formula; symmetry; system; method; surface energy [J/m²]
(11-20) HfZrCN surface; P3m1, no. 156; film 9.6 angstroms in thickness; PET-MAD-S 1.6 (machine-learned potential); 3.0